{"formula": "Ni2Si3", "sg": "P63/mmc, no. 194", "case": "V_Ni^× center, silicon-rich, 40 atoms/cell", "xc": "DFT (PBEsol)", "formation energy [eV]": 1.05}
{"formula": "GaMoNi14", "sg": "P4/mmm, no. 123", "case": "V_Ni^× center (site 2 of 5), 32 atoms per supercell, pure elements as reference", "xc": "r2SCAN meta-GGA", "formation energy [eV]": 1.19}